Calculated properties

With r2SCAN, we obtain for Ba₂SrNp₃N₈ (barium strontium neptunium nitride) in R3m, no. 160 a Bader volume averaged over Ba sites of 28.4 Å³, a Bader volume averaged over Sr sites of 22.4 Å³, a Bader volume averaged over Np sites of 16.0 Å³ and a Bader volume averaged over N sites of 17.2 Å³. Calculations on PtS₂ (platinum disulphide) in Fd3̄m, no. 227 with r2SCAN yield a V_zz(S) of -6.41 ×10²¹ V/m², a sulfur electric field gradient (EFG) asymmetry parameter of 0.00, an abs(C_Q) for S of 10.8 MHz and a highest ν_NQR(S) of 5.38 MHz. Calculations on Rb₂CdPH in P2₁/m, no. 11 with r²SCAN+rVV10 yield an electron occupation of the 1s subshell per hydrogen atom of 1.6 and an occupied H 1s band centre relative to the VBM of -3.17 eV. Calculations on Mg₈PdSi₂ (magnesium palladium silicide) in C2/m, no. 12 with r2SCAN yield an unscreened Drude plasma frequency ħω_p of 3.66 eV, a smallest principal Drude plasma energy ħω_p of 3.14 eV, a lowest plasmon energy of 12.85 eV, a quasi-static Q_LSPR (−ε_1/ε_2) at 633 nm of 0.02, an opaque-surface solar absorptance α_sol of 37 % and a visible light transmittance of a 10 nm film of 15 %.